Task: estimate the HSE06 result for a Pd<sub>Zr</sub> center in baddeleyite (O<sub>2</sub>Zr) (charge +1, spin 1/2, about C1 symmetry, nucleus: Zr with 7 O at 2.03 to 2.39 Å, 2.39 Å from the atom with the most spin) (remark: not checked against measurements; a lower, rearranged state exists).
Answer: quadrupole coupling eQVzz/h of ⁹¹Zr -44.6 MHz and field-gradient asymmetry η 0.60

Q: What does DD-PBE0 on HSE06 geometries give for the Al<sub>Zr</sub>-Ga<sub>Hf</sub> complex in hafnium zirconium oxide HfZrO<sub>4</sub> in Pc (polar orthorhombic phase, Hf and Zr in alternate (001) planes, charge -1, spin 1/2, about C1 symmetry, nucleus: Zr with 7 O at 2.01 to 2.42 Å, 2.42 Å from the atom with the most spin) (remark: this charge is never the stable one)?
A: The quadrupole coupling eQVzz/h of ⁹¹Zr is -36.9 MHz and the net spin on the atom (in its Voronoi cell) is -0.009 electrons.